DFT results

crystal & space group & system & theory & remark & result \\
\hline
non-crystalline W30Si45C25 & - & generated by melt quenching & PBEsol & some light atoms bonded to each other; a learned potential made the glass & Fermi-level density of states 0.34 states/(eV atom) \\
reaction CH3OH* → CH3O* + H* on Ru(0001) precovered with 0.6 p-cymene per nm² & - & 1.59 nm² cell, cymene: p-cymene & rev-vdW-DF2 & this method missed its lab check on clean surfaces' barriers & ETS − EIS, with the adsorbed reactant as initial state 0.67 eV; Ea,rev (from separately adsorbed products) 1.30 eV \\
(10-10) face of beta-Si3N4, initially pristine, after hydrogen adsorption to a coverage of 3.0 atoms per nm² & - & reaction 1/2 H2(g) → H(surface), 1.32 nm² surface cell & RPBE//r2SCAN+rVV10 & not checked against measurements; a rebuilt layer, which a real surface needn't reach & mean differential reaction energy over the range from zero to this coverage -1.48 eV; incremental reaction energy, averaged from 1.5 per nm² up to this coverage -1.53 eV \\
reaction Rh(C2H4)(Cp)* → Rh(C2H4)* + (Cp)* on Rh(100) & - & - & r2SCAN+rVV10//rev-vdW-DF2 & the same calculation in rev-vdW-DF2 missed its lab check; a bond is so stretched that an adsorbate may be little more than its pieces; a pose with a barely broken bond is lower; the barrier may be far too high, as the path may not begin at the reactant's lowest pose & ETS − EIS, with the adsorbed reactant as initial state 0.83 eV \\
magnesium aluminate (MgAl2O4) & Fd-3m & spinel structure, shear on (111) along [-1-12], other stresses relaxed & RPBE & - & shear component of the Cauchy stress at an imposed shear strain of 1.4% 0.97 GPa; shear component of the Cauchy stress at an imposed shear strain of 3.5% 2.50 GPa; shear component of the Cauchy stress at an imposed shear strain of 7% 5.17 GPa; shear component of the Cauchy stress at an imposed shear strain of 10.5% 7.90 GPa; shear component of the Cauchy stress at an imposed shear strain of 14% 10.5 GPa; shear component of the Cauchy stress at an imposed shear strain of 17.5% 13.0 GPa \\
surface-fluorinated monoclinic HfO2(001) bearing 7.6 bridging fluorine atoms per square nanometer & - & intact adsorbed HCOOH, θ = 0.95 nm⁻² & r2SCAN on r2SCAN+rVV10 geometries & one of several forms of this termination; the surface is metastable, as it has a lower form & change in the vacuum energy level from the adsorbate-free to the adsorbate-covered surface -0.51 eV \\
adsorbed Al(CH3)2F on Pt(111) & - & - & r2SCAN+rVV10//rev-vdW-DF2 & the same calculation in rev-vdW-DF2 missed its lab check; a bond is so stretched that an adsorbate may be little more than its pieces & adsorption energy E_ads (negative = bound) -2.92 eV; formation energy ΔEf with respect to solid aluminum and gaseous CH4, HF and H2 -2.91 eV \\
bilayer of GaSe-type Ga2SSe (Se-Ga-Ga-S from the bottom) on SnS2 midway between AbC AccA and AbC BaaB stacking & - & sites labeled bottom to top, uppercase for anions and lowercase for cations, strained to the same lattice parameter & rev-vdW-DF2 & not checked against measurements & Δφ (electrostatic potential in vacuum, above minus below) -164.6 mV \\
amorphous phase of In-Ga-Zn-O with 1:4:1 cation stoichiometry & - & Ga atom (bonded to 4 O at 1.80 to 1.92 Å), defect-free, melt-quenched sample 4 & HSE06 on r2SCAN geometries & such values missed their lab check; a learned potential made the glass & ⁷¹Ga quadrupolar coupling constant C_Q -20.2 MHz \\
α-cristobalite SiO2(101) with 4.9 F per nm² & - & etch step (*O)2SiF2 + Cl(g) → (*O)SiClF2 + *O• (Cl• breaking the Si-O back bond, from the Si side; once the site has reacted with 1 HF), 1.63 nm² cell & r2SCAN+rVV10 & - & zero-point energy correction to the activation barrier, relative to the adsorbed state -0.05 eV \\
NO(ads) on Mo(110) with an initial acetylacetonate coverage of 2.3 per nm² & - & 1.75 nm² cell, acac: acetylacetonate & rev-vdW-DF2 & this method missed its lab check on clean surfaces; the layer has a lower arrangement that the search missed; the clean surface's cell may differ in width & adsorption energy penalty vs. the clean surface (positive = weaker binding) 0.19 eV \\
Zn_Ti defect at a depth of 1.3 Å in Si-terminated C49-TiSi2(021) & - & axes a < c < b, Zn relaxes off the site & rev-vdW-DF2 & the real surface would probably be partly covered by its own adatoms & h_Zn above the clean-surface top atomic plane 0.02 Å; off-site relaxation distance of zinc 1.33 Å; shortest Zn–Si distance 2.52 Å; QTAIM charge of Zn 0.21 e; maximum host-atom displacement 0.30 Å \\
zinc-blende GaAs & F-43m & Au on Ga's site, net spin 3 μB at charge +1 and 2 μB at charge 0 & r2SCAN & the spin is unsure; one charge would lose its carrier to a band; such energies were too low in their lab check & vertical emission energy for radiative capture of an electron by the defect in charge state +1 0.96 eV \\
Si2N2O & Cmc21 & Al on Si's site next to B on Si's site, charge +1, spin 3/2, about C1 symmetry & DD-PBE0 on HSE06 geometries & - & combined contribution of all aluminum atoms to the net spin magnetisation 0.00 electrons; combined contribution of all boron atoms to the net spin magnetisation -0.02 electrons; combined contribution of all nitrogen atoms to the net spin magnetisation 2.83 electrons; combined contribution of all oxygen atoms to the net spin magnetisation 0.20 electrons; combined contribution of all silicon atoms to the net spin magnetisation -0.01 electrons \\
additional O atom in a-Zr41Si11N48 & - & mean across simulation boxes, uncorrected for zero-point motion & RPBE on rescaled r2SCAN geometries & not checked against measurements; a most stable site has a host atom moved to another place, and a lower one may have been missed; the glass itself settled at a site, which makes this unsure; leaves out a cell with no converged saddle; for H in metallic glasses such barriers are mostly above the measured ones; a learned potential made the glass & diffusion barrier 2.39 eV \\
the aqueous cleavage of the Si-F bond of Si(OH)3-F by OH⁻ & - & 2 further explicit waters, etchant at 1 mol/L, associative path & PBE0-D3(BJ)/SMD//B3LYP-D4 & this method missed its lab check & Gibbs free energy of the reactant complex relative to the separated reactants at 25 °C -35.7 kJ mol⁻¹; first transition-state free energy with respect to infinitely separated reactants (silicon–oxygen bond formation and hydrogen transfer, 25 °C) 15.9 kJ mol⁻¹; free energy ΔG of the reaction intermediate referenced to infinitely separated reactants (adduct, 25 °C) -27.0 kJ mol⁻¹; Gibbs energy of the Si–F cleavage transition state (TS2) at 25 °C measured from the reactants at infinite separation -20.1 kJ mol⁻¹; Gibbs free energy of the product complex relative to the separated reactants at 25 °C -51.3 kJ mol⁻¹ \\
surface reaction SiHCl3_ad → SiCl3_ad + H_ad on Si-terminated MoSi2(112) (tetragonal phase) in the presence of 6.5 coadsorbed Br per nm² & - & surface cell area 1.24 nm² & harmonic transition-state theory on r2SCAN+rVV10//rev-vdW-DF2 & the same calculation in rev-vdW-DF2 missed its lab check on clean surfaces' barriers; the layer has a lower arrangement that the search missed; the surface itself rearranges; counts from the reactant's rearranged layer; the top may be too high, as its layer is in a higher form than the reactant's; may be too fast, as any rise to the separated fragments isn't counted & log10 of the reactive sticking coefficient at 300 °C, neglecting site blocking by the layer -14.2 \\
the reaction CH2C(CH)CH2* → CH2C(CH)CH* + H* on Al/Ru-terminated RuAl(110) & - & - & harmonic transition-state theory on optB88-vdW//rev-vdW-DF2 & the same calculation in rev-vdW-DF2 missed its lab check on barriers & log10 of the forward rate coefficient in s⁻¹ at 200 °C 7.1; log10 of the forward rate coefficient in s⁻¹ at 300 °C 8.1; log10 of the forward rate coefficient in s⁻¹ at 400 °C 8.9; log10 of the site-normalized backward rate constant in s⁻¹ at unit coverages, 300 °C 8.3 \\
cuprite (cuprous oxide) & - & complex of zinc on the copper site and a hydrogen interstitial, minimum-energy configuration at every charge state & r2SCAN & not checked against measurements & defect relaxation volume for q = 0 3.4 Å3; minimum dE_f/dε over defect orientations for biaxial tensile strain in the (001) plane, charge state 0 -29 meV/%; largest (most positive or least negative) strain derivative of the formation energy among defect orientations, (001) biaxial tension, q = 0 38 meV/%; strain derivative of the defect formation energy for uniaxial stress along [110] (tensile strain positive), charge state 0, minimum over defect orientations -8 meV/%; rate of change of the formation energy with uniaxial-stress tensile strain along [110], q = 0, highest value over orientations 14 meV/% \\
a-InGaZnO4 (6.9 OH/nm²) & - & C atom (in C7H11NZr; bonded to H, 2 C and Zr; one of 5 alike) of the adsorbed product of the step O-H* + O-Zr(C5H5)(NMe2)2* → (O)2Zr(C5H5)(NMe2)* + HNMe2 (earlier: ZrCp(NMe2)3 binds at O-H and loses NMe2 as HNMe2), θ = 0.86 nm⁻² & r2SCAN+rVV10 & one small patch, and a learned potential made the glass; the surface is metastable, as it has a lower form; the product may have lower forms & bond distance R(C–H) 1.08 Å; d_min(C–C) 1.41 Å; length of the longest carbon–carbon bond 1.42 Å; bond distance R(C–Zr) 2.57 Å; height z (z = 0 at the top heavy atom of the adsorbate-free surface) 2.7 Å \\
gas-phase Rh(hfac)(CO) + HCl oxidative addition yielding RhH(hfac)Cl(CO) & - & hfac: hexafluoroacetylacetonate & ωB97X-D3(BJ) & - & Hirshfeld charge of the rhodium atom in the product 0.44 e \\
monoclinic ZrO2 & P21/c & Ir on Zr's site, charge -2, spin 1/2, about C1 symmetry, nucleus: Zr with 7 O at 2.05 to 2.22 Å, 3.58 Å from the atom with the most spin & DD-PBE0 on HSE06 geometries & hardly checked against measurements for such a metal; this charge is never the stable one; the isotropic part is numerically unsure by about 3 MHz; the isotropic part lacks core polarization & isotropic hyperfine parameter a for zirconium-91 -5.09 MHz \\
adsorbate-free Cu(111) & - & band of the antisymmetric Ru-O stretch of O bonded to three Cu and Ru (mixed with the symmetric Cu-O stretch of O bonded to three Cu; antisymmetric Cu-O stretch of O bonded to three Cu and Ru; one mode per cell) at the reacting site after the step RuO4 → RuO3* + O*, cell area 0.9 nm² & PBEsol & such values missed their lab check in r2SCAN+rVV10; the product may have lower forms & harmonic frequency 533 cm⁻¹ \\
the gas-phase oxidative addition Ir(C2H4)(acac) + CH3CH2I → Ir(C2H4)(C2H5)(acac)I & - & acac: acetylacetonate & PBE0-D3(BJ)//ωB97X-D3(BJ) & the same calculation in ωB97M-V missed its lab check on activation energies; backside and radical paths weren't searched & 298 K activation enthalpy for the singlet channel measured from the separated-reactant asymptote -54.4 kJ mol⁻¹ \\
ordered Hf0.5Zr0.5O2 & Pc & complex of lanthanum on the zirconium site and a hydrogen interstitial, polar orthorhombic phase, Hf and Zr in alternate (001) planes, charge -1, spin 1/2, about C1 symmetry, nucleus: Zr with 7 O at 2.08 to 2.21 Å, 3.29 Å from the atom with the most spin & r2SCAN on HSE06 geometries & hardly checked against measurements for such a metal; this charge is never the stable one; the orbital term is left out, and may be large; the isotropic part lacks core polarization; in a test radical the isotropic part was over 25% off the all-electron value & axial hyperfine parameter b of ⁹¹Zr (defined by A∥ = a + 2b) -4.20 MHz \\
iridium monosilicide (IrSi) & Pnma & vacancy-mediated migration of tin, replacing silicon, paired with a silicon vacancy, b the shortest and c the longest axis & RPBE on r2SCAN geometries & not checked against measurements & binding energy of the solute–vacancy pair (positive values mean binding) 0.40 eV \\
iodine transfer from SiHI2* to the Sc/Si-terminated ScSi(010) surface (c < a < b axis convention) to give SiHI* and I* & - & - & rev-vdW-DF2 & the saddle has no imaginary mode on a rigid slab; a reactant or product has no intact minimum; further bonds break past the saddle & iodine-silicon distance in the activated complex (bond being broken) 2.98 Å; q_ads(TS), net Bader charge -1.10 e; E_ZPE(TS) − E_ZPE(IS) -0.01 eV \\
titanium aluminide (TiAl) & P4/mmm & L1₀ structure, [100] tensile loading, all other stress components relaxed & r2SCAN & this method missed its lab check; run without spin, though a magnetic state lies lower at the highest stress; in r2SCAN an instability sets in before the peak; the crystal gives way abruptly & ideal tensile strength (first maximum of the true stress) 17.6 GPa \\
hydrogen-terminated 4H-SiC(000-1) with one C-H bond per top-layer C atom & - & etch step (*Si)CH3 + H(g) → *Si• + CH4(g) (H• breaking the last C-Si back bond, from the C side; once the site has reacted with 2 H2), 0.98 nm² surface cell & HSE06-D3(BJ)//r2SCAN+rVV10 & may include the relief of strain in an etched pit; on the hexagonally stacked one of this polytype's two terraces & theoretical HOMO–LUMO gap of the thin slab after the step (including surface states, any gaseous product removed) 1.38 eV; top of the slab's occupied states relative to vacuum at the end of the step, with any evolved gas removed -2.54 eV; position of the slab's lowest empty electronic level after the step and loss of any gaseous product (vacuum level set to zero) -1.16 eV \\
gallium oxide (Ga2O3) & R-3c & corundum prototype, [2-1-10] tensile test, uniaxial stress state & r2SCAN & - & E_strain at tensile strain ε = 1% 0.9 meV atom⁻¹; E_strain at tensile strain ε = 2.5% 5.5 meV atom⁻¹; E_strain at tensile strain ε = 5% 21.5 meV atom⁻¹; E_strain at tensile strain ε = 7.5% 46.5 meV atom⁻¹; E_strain at tensile strain ε = 10% 78.7 meV atom⁻¹ \\
amorphous phase of In-Ga-Zn-O with 2:1:2 cation stoichiometry & - & Ga atom (neighbours O at 1.84, 1.86, 1.87 and 1.89 Å; nearest metal In at 2.96 Å), defect-free, melt-quenched sample 5 & LAK ΔSCF on r2SCAN geometries & not checked against measurements; a learned potential made the glass & ΔBE(Ga 2p) relative to the Ga mean in the defect-free film -0.04 eV \\
clean bixbyite Y2O3(111) surface & - & surface Y atom (bonded to 5 O, and to Br of the adsorbate; 0.9 Å below the adsorbate-free surface's top heavy atom; one of 3 alike) beside reacted HBr (split into Br (on Y) and H (on O)), θ = 0.52 nm⁻² & r2SCAN+rVV10 & other products may be lower & minimum Y–O bond length 2.17 Å; d_max(Y–O) 2.36 Å; Y(surface)-Br(adsorbate) bond distance 3.09 Å \\